compound & symmetry & system & functional & remark & result \\
\hline
Al7 B1 N8 & Cm, no. 8 & Cl$_{\mathrm{i}}$, alloy with ordered site occupancies, growth conditions best suited to forming the defect, μ_Cl − μ_Cl(elemental) = -1.63 eV & r²SCAN with HSE06 band edges & a lower state may be missing; the host itself is unstable; the chemical potentials are unsure; not checked against measurements & defect formation energy ΔH$_{D}$,q (q = -2, E$_{F}$ = E$_{V}$) 13.19 eV; defect formation energy ΔH$_{D}$,q (q = -3, E$_{F}$ = E$_{V}$) 18.27 eV \\
Al8SbAs7 & F-43m & interstitial Mg, an ordered alloy, with the pure elements as reservoirs & HSE06 & a lower state may be missing; the guest may have taken a host atom's site; not checked against measurements & defect formation energy ΔH$_{D}$,q (q = 0, E$_{F}$ = E$_{V}$) 2.16 eV \\
zinc blende GaP & - & Pt$_{\mathrm{i}}$, dopant-favourable growth limit, μ_Pt − μ_Pt(elemental) = -1.09 eV & r²SCAN with HSE06 band edges & a lower state may be missing; not checked against measurements & defect formation energy ΔH$_{D}$,q (q = +2, E$_{F}$ = E$_{V}$) 2.51 eV; defect formation energy ΔH$_{D}$,q (q = +1, E$_{F}$ = E$_{V}$) 2.65 eV; defect formation energy ΔH$_{D}$,q (q = 0, E$_{F}$ = E$_{V}$) 3.10 eV; midgap formation energy 3.10 eV \\
cubic CdTe & - & Ti$_{\mathrm{Cd}}$, under the most favourable growth conditions for the dopant, Δμ_Ti = -0.69 eV and Δμ_Cd = 0 eV relative to the elemental phases & r²SCAN+rVV10 with HSE06 band edges & not checked against measurements & defect formation energy ΔH$_{D}$,q (q = +2, E$_{F}$ = E$_{V}$) -0.30 eV; defect formation energy ΔH$_{D}$,q (q = +1, E$_{F}$ = E$_{V}$) 0.03 eV; defect formation energy ΔH$_{D}$,q (q = 0, E$_{F}$ = E$_{V}$) 0.91 eV; midgap formation energy 0.81 eV \\
ordered Mg$_{0.5}$Zn$_{0.5}$O & Pmc2$_{1}$, no. 26 & Re$_{\mathrm{Mg}}$, ordered alloy, under the most favorable growth conditions for the defect, Δμ_Re = 0 eV and Δμ_Mg = -3.48 eV relative to the elemental phases & r²SCAN with HSE06 band edges & the host itself is unstable; the chemical potentials are unsure; the defect may not keep this charge in a larger cell; an unsure finite-size correction; not checked against measurements & defect formation energy ΔH$_{D}$,q (q = +5, E$_{F}$ = E$_{V}$) -3.95 eV \\
zinc-blende ZnS & F-43m & Br on S's site, in the growth that favours it most, with chemical potentials relative to the elements of -1.57 eV for Br and -1.97 eV for S & r²SCAN with HSE06 band edges & not checked against measurements & defect formation energy ΔH$_{D}$,q (q = +1, E$_{F}$ = E$_{V}$) -1.44 eV; defect formation energy ΔH$_{D}$,q (q = -1, E$_{F}$ = E$_{V}$) 5.73 eV; midgap formation energy 0.25 eV \\
stibnite Sb2S3 & Pnma & interstitial Co, in the growth that favours it most, with chemical potentials relative to the elements of -0.69 eV for Co & r²SCAN+rVV10 with HSE06 band edges & a lower state may be missing; not checked against measurements & defect formation energy ΔH$_{D}$,q (q = -3, E$_{F}$ = E$_{V}$) 5.45 eV; defect formation energy ΔH$_{D}$,q (q = -4, E$_{F}$ = E$_{V}$) 7.38 eV; midgap formation energy 1.04 eV \\
Ca1 F2 & Fm-3m, no. 225 & Br$_{\mathrm{F}}$, under the most favourable growth conditions for the dopant, Δμ_Br = -3.53 eV and Δμ_F = -6.36 eV relative to the elemental phases & r²SCAN with HSE06 band edges & the defect may not keep this charge in a larger cell; not checked against measurements & defect formation energy ΔH$_{D}$,q (q = -2, E$_{F}$ = E$_{V}$) 21.61 eV \\
2H-WSe$_{2}$ & P6$_{3}$/mmc, no. 194 & Ta$_{\mathrm{i}}$, dopant-favourable growth limit, μ_Ta − μ_Ta(elemental) = -0.97 eV & r²SCAN+rVV10 with HSE06 band edges & a lower state may be missing; the defect may not keep this charge in a larger cell; not checked against measurements & defect formation energy ΔH$_{D}$,q (q = -3, E$_{F}$ = E$_{V}$) 11.16 eV \\
tetragonal perovskite PbTiO$_{3}$ & - & Ce$_{\mathrm{Ti}}$, under the most favourable growth conditions for the dopant, Δμ_Ce = -6.18 eV and Δμ_Ti = -5.26 eV relative to the elemental phases & r²SCAN with HSE06 band edges & not checked against measurements & defect formation energy ΔH$_{D}$,q (q = +2, E$_{F}$ = E$_{V}$) 1.29 eV; defect formation energy ΔH$_{D}$,q (q = 0, E$_{F}$ = E$_{V}$) 1.38 eV; defect formation energy ΔH$_{D}$,q (q = -1, E$_{F}$ = E$_{V}$) 3.59 eV; midgap formation energy 1.38 eV \\
cubic SrTiO3 & Pm-3m & Pd on Sr's site, with the pure elements as reservoirs & HSE06 & a hybrid suits this metal reservoir poorly; not checked against measurements & defect formation energy ΔH$_{D}$,q (q = -2, E$_{F}$ = E$_{V}$) 12.57 eV \\
O4 Sn1 Zn2 & P4$_{1}$22, no. 91 & Mg$_{\mathrm{Zn}}$, site 4a, first shell 6 × O at 2.13 Å on average, in the dopant's best-case growth limit, with Mg at -4.95 eV and Zn at -2.18 eV versus their elemental reference phases & r²SCAN with HSE06 band edges & not checked against measurements & defect formation energy ΔH$_{D}$,q (q = 0, E$_{F}$ = E$_{V}$) -0.11 eV; midgap formation energy -0.11 eV \\
alpha-quartz GeO$_{2}$ & - & Au$_{\mathrm{i}}$, dopant-favourable growth limit, μ_Au − μ_Au(elemental) = 0 eV & r²SCAN with HSE06 band edges & a lower state may be missing; an unsure finite-size correction; not checked against measurements & defect formation energy ΔH$_{D}$,q (q = +3, E$_{F}$ = E$_{V}$) -2.93 eV; defect formation energy ΔH$_{D}$,q (q = +2, E$_{F}$ = E$_{V}$) -2.12 eV \\
In3AlAs4 & P-43m & interstitial K, an ordered alloy, in the growth that favours it most, with chemical potentials relative to the elements of -0.99 eV for K & r²SCAN+rVV10 with HSE06 band edges + a hydrogenic model with r²SCAN's band mass & a lower state may be missing; not checked against measurements & defect formation energy ΔH$_{D}$,q (q = 0, E$_{F}$ = E$_{V}$) 2.41 eV \\
ceria (CeO2) & Fm-3m & interstitial Pt, in the growth that favours it most, with chemical potentials relative to the elements of 0 eV for Pt & r²SCAN with HSE06 band edges & a lower state may be missing; not checked against measurements & defect formation energy ΔH$_{D}$,q (q = +3, E$_{F}$ = E$_{V}$) -1.86 eV; defect formation energy ΔH$_{D}$,q (q = +2, E$_{F}$ = E$_{V}$) -0.34 eV; midgap formation energy 3.29 eV \\
c-BN & - & Mn$_{\mathrm{i}}$, dopant-favourable growth limit, μ_Mn − μ_Mn(elemental) = -0.11 eV & r²SCAN with HSE06 band edges & a lower state may be missing; an unsure finite-size correction; not checked against measurements & defect formation energy ΔH$_{D}$,q (q = +3, E$_{F}$ = E$_{V}$) 8.41 eV; defect formation energy ΔH$_{D}$,q (q = +2, E$_{F}$ = E$_{V}$) 8.05 eV \\